First-principles data

Task: estimate the r2SCAN+rVV10, against HSE06's band edges result for a N dopant on an O site in ZrSnO₃ [P2₁/c] (remark: with a trapped carrier that spread in a larger cell).
Answer: depth of the deepest nitrogen defect level 0.33 eV and acceptor CTL w.r.t. VBM 0.33 eV